Crystal, Case, Functional, Remark, Quadrupole coupling constant C_Q of ¹¹⁵In [MHz], ηQ
reduced-density amorphous InGaZnO4 (ρ = 5.24 g cm⁻³), "In atom (with a share of the trapped electrons; neighbours O at 2.09, 2.18, 2.19 and 2.19 Å; nearest metal In at 2.86 Å; 2.59 Å from the defect) at interstitial H (charge -1; as a hydroxyl; nearest metals In at 2.6 Å, Zn at 2.6 Å, Ga at 3.0 Å, Ga at 3.0 Å and Ga at 3.1 Å)", HSE06 on r2SCAN geometries, "such values missed their lab check, which had only other elements; a learned potential made the glass; metals trap two of the electrons, and in HSE06 such forms are almost never as stable as charge +1", 128, 0.12